Simulation summary

Within PBE+U, orthorhombic MgCoF$_{4}$ [No. 65] is found to have a total magnetic moment per atom of 0.50 Bohr magnetons per atom.
tetragonal MoFeCuMg [No. 99] was studied in PBE, where its total magnetic moment per atom equals 0.59 Bohr magnetons per atom.
Within PBEsol, the (110) orthorhombic MnCoPtNi surface [No. 25] (4.3 Å thick film) is found to have a total magnetic moment per atom of 1.66 Bohr magnetons per atom.
Within vdW-DF-cx, rutile chromium dioxide is found to have a total magnetic moment per atom of 0.67 Bohr magnetons per atom. As measured, it has a saturation moment per atom of 0.67 μB (rutile, 0 K).
Within rev-vdW-DF2, rhombohedral MnBi$_{2}$P$_{2}$I$_{2}$ [No. 166] is found to have a total magnetic moment per atom of 0.71 Bohr magnetons per atom.
rhombohedral TiBiRu$_{2}$O$_{6}$ [No. 146] was studied in r2SCAN, where its total magnetic moment per atom equals 0.10 Bohr magnetons per atom.
The (110) surface of CsCl-type CoSi [Pm-3m] (5.9 Å film) was studied in PBE (remark: doubtful), where its total magnetic moment per atom equals 0.08 Bohr magnetons per atom.
Within PBEsol, a (001) film of TiCu$_{2}$ (~9 Å thick, indexed on the ordered crystal's axes, outermost Cu replaced by Co) is found to have a total magnetic moment per atom of 0.14 Bohr magnetons per atom.